Computed values

| Formula | Space group | System | Method | Remark | Density of states within about 0.4 eV of the Fermi energy [states/eV per atom] |
|---|---|---|---|---|---|
| Bi3Se3O | P63/m | Bi_Se⁰, 28-atom cell | HSE06 | doubtful | 0.241 |